Computed values

tetragonal Fe₅PtPd₂Ni₂ (space group P4mm, #99)
functional: MACE-MPA-0 (machine-learned potential)
modulus of rigidity (Hill average): 77.84 GPa
E_VRH: 203.7 GPa
elastic stiffness c11: 296.6 GPa
elastic stiffness c12: 75.09 GPa
elastic stiffness c13: 148.9 GPa
elastic stiffness c33: 259.5 GPa

tetragonal Nb₂WCrC₂ (space group P4mm, #99), neutral C self-interstitial, cell size N_atoms = 24
functional: MS1
DOS near E_F (about ±0.4 eV): 0.479 states/eV per atom

pyrite-type PdN2 (space group Pa-3), Cu substituting for Pd, 1 in 16
functional: PET-OMat-S (machine-learned potential)
substitution energy: -0.06 eV

monoclinic Mg₂VI₆ (space group C2/m, #12)
functional: HSE12
remark: doubtful
hole effective mass (harmonic mean over directions): 2.089 m0

Cd5HgO6 (space group C2/m)
functional: r2SCAN+D3(BJ)
mass density: 8.962 g cm⁻³
nearest-neighbor distance averaged over all atoms: 2.332 Å
lattice parameter a: 5.806 Å
lattice parameter b: 10.03 Å
c: 5.803 Å
β (conventional cell): 109.7 degrees

hexagonal Hf₂Mn₃Ge (space group P6₃/mmc, #194)
functional: SevenNet-0 (machine-learned potential)
remark: doubtful: the cell is unstable against strain in DFT
elastic stiffness c44: 47.06 GPa
Poisson's ratio (Hill): 0.344
polycrystalline P-wave velocity: 4.339 km/s
polycrystalline transverse sound velocity: 2.114 km/s
θ_D from elastic constants: 287.8 K

tetragonal EuC₂ (space group I4/mmm, #139), (100) facet, thickness t = 9.5 Å
functional: HISS
computed bandgap: 0.00 eV

monoclinic In₃Ga₂P₂As₃ (space group Cm, #8)
functional: HSE06
computed largest energy gap near the Fermi level: 0.956 eV
computed electronic gap between occupied and empty levels: 0.956 eV